First-principles data

rhombohedral GeSi13 in R3m by DFT (LDA) → mean electron mass 0.26 m_e
tetragonal CdTl2Cl2 in I4/mmm by DFT-r2SCAN → mean electron mass 0.32 m_e
Sr2OsO6 in P-3 by DFT (LDA) (remark: doubtful) → mean electron mass 0.87 m_e
BeMg2ZnTe4 in P-42m by DFT-HSE06 (remark: doubtful) → mean electron mass 0.20 m_e
Rb2LaAgI6 in P-3m1 by optB88-vdW → mean electron mass 0.71 m_e
monoclinic ordered Cs0.5Na0.5NbO3 in Pm by DFT-PBEsol (remark: doubtful: it relaxed to a cell whose proportions differ from the given one's by over 8%) → mean electron mass 0.49 m_e
InGaSe2 in Cc by r²SCAN+D4 (remark: doubtful) → mean electron mass 0.26 m_e
RbIrS2 in R3m by WC → mean electron mass 0.41 m_e
tetragonal MgAg2GeSe4 in I-4 by DFT-r2SCAN → mean electron mass 0.14 m_e
hexagonal CsLiSe in P-6m2 by DFT-PBEsol → mean electron mass 0.29 m_e
monoclinic ordered BiBr2I0.5Cl0.5 in Cm by DFT (LDA) → mean electron mass 0.59 m_e
tetragonal Cs2AsOF5 in I4mm by HLE17 → mean electron mass 1.69 m_e
InGa5P6 in Pmm2 by DFT-PBEsol (remark: doubtful) → mean electron mass 0.19 m_e
tetragonal ordered Mg0.2Zn0.8S0.2Se0.8 in I-4m2 by DFT-PBEsol → mean electron mass 0.12 m_e
triclinic ordered BaSrTiSe2.5S1.5 in P1 by DFT-PBEsol → mean electron mass 1.10 m_e
trigonal ordered Sc0.5In0.5N in P3m1 by DFT-PBEsol → mean electron mass 0.20 m_e
rhombohedral Rb4BeAs2 in R-3m by r²SCAN+D3(BJ) → mean electron mass 0.29 m_e
monoclinic Na2Ag3F4Br in Cm by DFT-HSE06 → mean electron mass 0.44 m_e
tetragonal Sr3ZnO4 in I-42m by DFT-r2SCAN → mean electron mass 0.41 m_e
rhombohedral Sr2NaO2Br in R-3m by r²SCAN+D4 → mean electron mass 0.60 m_e
Ag2HgSiSTe3 in Cm by rev-vdW-DF2 → mean electron mass 0.12 m_e
ZrPt3S3Se5 in Pm by HSE06+D3(BJ) → mean electron mass 0.40 m_e
rhombohedral ordered Mg0.2Cd0.8S0.4Se0.6 in R3m by BLYP → mean electron mass 0.09 m_e
cubic KBaBi in F-43m by r²SCAN+D4 → mean electron mass 0.21 m_e
Ga3B4P7 in I-4m2 by HLE16 → mean electron mass 0.41 m_e
tetragonal SrMg2Hf2O7 in I4/mmm by AK13 (remark: doubtful) → mean electron mass 0.62 m_e
rhombohedral AgNaSn2F6 in R3 by DFT-r2SCAN → mean electron mass 0.75 m_e
rhombohedral ordered Mg0.4Cd0.2Zn0.4Te in R3m by vdW-DF-cx → mean electron mass 0.10 m_e
trigonal GaAl2BAs4 in P3m1 by DFT-r2SCAN → mean electron mass 0.11 m_e
tetragonal MgIn2ZrN4 in I-42m by TM → mean electron mass 0.32 m_e
triclinic ordered AlTeBr0.25Cl0.25I0.5 in P1 by DFT (LDA) → mean electron mass 0.35 m_e
Al4AsSb3 in P3m1 by BEEF-vdW → mean electron mass 0.09 m_e